## single Zn adatom on a free-standing pristine hexagonal SiO2 bilayer
r2SCAN+rVV10 results
remark: this method missed its lab check
adsorption energy at the most stable site, relative to the isolated atom (positive = bound): 0.12 eV
energy of the transition state for crossing the sheet, with the free atom as zero: 0.84 eV
lowest-energy-site energy with respect to bulk zinc: 1.57 eV
formation energy of the pass-through transition state, referenced to bulk Zn: 2.52 eV

## α-cristobalite SiO2 (101) with silanol number α_OH = 4.9 nm⁻² (single silanols), O atom (in Cl3H2HfO3Ti; bonded to Ti and Hf) of the adsorbed product of the step Hf-O-H* + TiCl4 → Hf-O-TiCl3* + HCl (earlier: HfCl4 binds at O-H and loses Cl as HCl, then H2O replaces the grafted group's Cl with OH, releasing HCl (three times)), areal coverage of 0.61 per square nanometer
r2SCAN ΔSCF on r2SCAN+rVV10 geometries results
remark: not checked against measurements; the product may have lower forms
O 1s chemical shift referenced to the oxygen atom bonded to 2 H in the free H2O molecule: -3.34 eV
O 1s initial-state shift vs. O bound to 2 H in H2O(g): 0.54 eV
core-hole screening part of the O 1s CLS relative to O coordinated to 2 H in an isolated H2O molecule: -3.88 eV

## bare NiO(100), reaction Ni* + 2 CH3COOH(g) → Ni vacancy holding 2 H + Ni(CH3COO)2(g) at a top Ni atom (originally bonded to 5 O), 1.38 nm² cell
ωB97M-V//r2SCAN+rVV10 results
remark: r2SCAN+rVV10 missed its lab check on which materials etch; a structure isn't fully relaxed; another spin state is close in energy
overall reaction energy per atom removed: 1.11 eV

## a-In-Ga-O (cation ratio In:Ga = 3:1), O atom (bonded to 3 In at 2.06 to 2.10 Å), pristine, quenched model 1
LAK on r2SCAN geometries results
remark: such values missed their lab check; a learned potential made the glass
oxygen-17 quadrupolar coupling C_Q: 5.68 MHz

## bare TiN(100), reaction RuO4 → RuO3* + O* at a full inhibitor layer of ethanol (bound by EtOH → C2H5O* + ½ H2; 6.7 per nm²), 1.78 nm² cell, gas at 10 Pa
transition-state theory on r2SCAN+rVV10 results
remark: not checked against measurements; a higher saddle may lie on the way; a surface atom is drawn up, over an unknown barrier; from a constrained structure, not a true saddle; with estimated vibrations
log10 of the reverse rate constant in s⁻¹ at 250 °C: 9.2
log10 of the reactive uptake coefficient at 250 °C: 0.0

## gaseous GeFBr3⁻, doublet, anion of: tribromofluorogermane
ωB97X-D3(BJ) results
ZPE: 0.113 eV
minimum harmonic frequency ω_min: 18 cm^-1
maximum harmonic vibrational wavenumber: 642 cm^-1

## an extra Ge atom in amorphous Ti37Al27C36, relaxed from the largest voids, mean over sites
r2SCAN results
remark: this method missed its lab check; a learned potential made the glass; other atoms move most in some hops; single hops understate the barrier to diffusion
minimum migration energy for one hop: 0.99 eV
saddle-point solution energy of the lowest-barrier hop vs. bulk Ge: 1.48 eV

## YAG (Al5Y3O12), silicon substituting for oxygen
r2SCAN with HSE06 band edges results
remark: an unsure finite-size correction
ZPL energy for hole capture by the +2 charge state: 3.75 eV
lattice relaxation energy for hole capture by the +2 charge state: 1.74 eV
emission linewidth at 300 K for hole capture by the +2 charge state: 0.84 eV

## zinc-blende InP (space group F-43m), Ga on P's site, net spin 3 μB at charge +1 and 2 μB at charge 0
HISS + one-dimensional multiphonon theory with HSE06 coupling results
remark: the same atoms are lower as another defect; the spin is unsure; such values missed their lab check badly, and real capture can be far faster
direct MPE hole capture cross section at 300 K (initial charge 0): 8.4e-16 cm²

## Si(100)-(2×1), with one H on each dimer atom, dimethylbis(methylcyclopentadienyl)hafnium adsorbed, 1.18 nm² cell
transition-state theory on HSE06-D3(BJ)//r2SCAN+rVV10 results
remark: not checked against measurements; crowded by its periodic images
Arrhenius E_des for intact molecular desorption at 250 °C: 0.65 eV
decadic logarithm of the molecular desorption rate constant in s⁻¹ at 150 °C: 9.7
decadic logarithm of the molecular desorption rate constant in s⁻¹ at 250 °C: 11.2
decadic logarithm of the molecular desorption rate constant in s⁻¹ at 350 °C: 12.2
decadic logarithm of the molecular desorption rate constant in s⁻¹ at 450 °C: 12.9

## amorphous phase of In-Ga-Zn-O with 1:3:2 cation stoichiometry, O atom (bonded to 1 Ga and 2 Zn; 3.28 Å from the defect) at interstitial H (charge -1; as H on metal; nearest metals Zn at 1.7 Å, Zn at 1.7 Å, Ga at 2.8 Å, Ga at 3.0 Å and Ga at 3.4 Å)
HSE06 on r2SCAN geometries results
remark: such values missed their lab check; a learned potential made the glass; usually not the lowest form at this charge
oxygen-17 quadrupolar coupling C_Q: 5.47 MHz

## amorphous phase of In-Ga-Zn-O with 3:1:1 cation stoichiometry, O atom (neighbours Ga at 1.89 Å (which has 4 O), In at 2.04 Å (5 O), In at 2.06 Å (3 O); 2.52 Å from the defect) at an O vacancy holding one H (charge 0; as H on metal; the missing O was bonded to 4 In; nearest metals In at 2.1 Å, In at 2.1 Å, In at 2.6 Å, In at 2.6 Å and In at 2.9 Å)
LAK on r2SCAN geometries results
remark: a learned potential made the glass; it may ionize in a larger cell; this form is never the stable one in HSE06
s-orbital spin population in the atom's PAW sphere: 0.004 electrons
p-electron spin moment of the atom within its PAW sphere: 0.063 electrons

## W_Ga + H near the interface of amorphous Al2O3 on amorphous InGaZnO4, depth in a-InGaZnO4 = 0.5 Å, relative to interface 1
HSE06 results
remark: one site in one model; includes a wider rearrangement of the stack; the passivant doesn't stay bonded at the defect; not checked against measurements
hydrogen binding energy with respect to interstitial H 4.7 Å into amorphous InGaZnO4 (positive = bound), Fermi level at the valence-band maximum of amorphous InGaZnO4: -1.16 eV
binding energy versus interstitial H 4.7 Å into amorphous InGaZnO4, positive if bound, E_F at the center of the a-InGaZnO4 band gap: -1.16 eV
binding energy (positive if bound) relative to interstitial H 4.7 Å into the amorphous InGaZnO4, Fermi level at the CBM of amorphous InGaZnO4: -1.16 eV

## CF(ads) on a-Al2O3, OH site density 7.2 /nm², non-dissociative adsorption, θ = 0.90 nm⁻²
RPBE-D3//r2SCAN+rVV10 results
remark: not checked against measurements; one small patch, and a learned potential made the glass; the surface is metastable, as it has a lower form; at best metastable, as a reacted form is lower in r2SCAN+rVV10; a bond of the surface opens
ΔE_ads (negative means binding): -1.40 eV

## free-standing pristine monolayer h-BN, at 6% biaxial tension
r2SCAN+rVV10 results
vacuum-referenced HOMO energy: -6.24 eV
E_LUMO − E_vac: -1.36 eV

## amorphous In-Ga-Zn oxide (In:Ga:Zn = 1:4:1), O atom (bonded to 1 In and 2 Ga; 2.34 Å from the defect) at interstitial H (charge -1; as a hydroxyl; nearest metals Ga at 2.4 Å, Ga at 2.5 Å, Ga at 2.9 Å, In at 3.1 Å and Ga at 3.3 Å)
r2SCAN results
remark: not checked against measurements; a learned potential made the glass; metals trap two of the electrons, and in HSE06 such forms are almost never as stable as charge +1; without the cell's charged background, about 0.2 eV higher per unit of positive charge; with the core hole its sign may differ
initial-state O 1s core-level binding energy shift relative to the O average in the defect-free film: -0.03 eV
change in the atom's initial-state O 1s binding energy on introducing the defect: 0.10 eV

## AlMe2Cl adsorbed on β-Si3N4(0001) with 6.0 Cl and 6.0 NH per nm², coverage 0.67 per nm², reacted: split into AlCH3Cl2 (with Cl from the surface, unbound) and CH3 (on Si), 1 Al-C bond opened
r2SCAN+rVV10 results
remark: not checked against measurements; counts from the monomer, though the vapour can be largely dimers; other products may be lower
reactive adsorption energy from the gas (negative if exothermic): -1.16 eV

## low-temperature covellite (CuS), crystal structure from r²SCAN, cell edges a, b, c in order of increasing length
LAK + Boltzmann transport with a constant mean free path results
remark: the same calculation in r2SCAN missed its lab check; so anisotropic that a polycrystal's value can lie far from the mean
apparent carrier density 1/(e·abs(⟨R_H⟩)) at 295 K: 1.31 ×10²² cm⁻³
Hall mobility per nm of mean free path at 295 K: 2.17 cm²/Vs

## CHCO* on Ru(0001)
rev-vdW-DF2 results
total net Bader charge summed over the adsorbate atoms: -0.84 e
Δφ on adsorption at 1.02 nm² per adsorbate: -0.04 eV
highest harmonic vibrational frequency of the adsorbate: 3013 cm^-1

## decomposition of an adsorbed C6 chain to adsorbed CCCCC and a carbon adatom on silicon-terminated NbSi2(10-12), chain-C6: a chain of bare carbon atoms
r2SCAN+rVV10//rev-vdW-DF2 results
remark: not checked against measurements
reaction energy for separately adsorbed reactants and products: 0.71 eV

## the gas-phase ligand exchange NbH3Cp2 + SiH3N(CH3)2 → NbH2(N(CH3)2)Cp2 + SiH4
r2SCAN-D4//ωB97X-D3(BJ) results
remark: not checked against measurements
H(products) − H(reactants) at 298 K: 68.4 kJ/mol

## 4H-SiC (space group P6_3mc, No. 186), complex of magnesium substituting for silicon and the hydrogen interstitial, 4H polytype, charge +1, spin 1, on the quasi-cubic site of Si, about Cs symmetry, nucleus: C with 3 Si at 1.85 to 1.87 Å and 1 Mg at 2.13 Å, with the most spin, mean of 2 alike
HSE06 results
smallest-magnitude principal component of the carbon-13 HFC tensor: -1.49 MHz
intermediate-magnitude principal value of the ¹³C hyperfine tensor: -2.69 MHz
principal ¹³C hyperfine coupling constant of largest magnitude: 59.7 MHz
core polarisation term of the ¹³C isotropic HFCC: -24.3 MHz

## clean W(110) surface, reaction C4H7O* + H2O → butanal + OH* at a full inhibitor layer of butanal (bound by butanal → C4H7O* + ½ H2; 4.0 per nm²), supercell area of 1.48 nm²
rev-vdW-DF2//r2SCAN+rVV10 results
remark: r2SCAN+rVV10 missed its lab check on layers' densities and losses; other bonds change too
reaction energy between isolated reactants and isolated products: 0.95 eV
ΔE_des (gaseous product): 1.20 eV

## wurtzite GaN, complex of silicon substituting for gallium and the hydrogen interstitial, charge 0, atom: N with 1 Si at 1.93 Å and 3 Ga at 2.00 Å, 1.9 Å from the defect
r2SCAN results
net Bader charge on N in the ground state: -1.77 e
change in N Bader charge relative to the perfect crystal: -0.16 e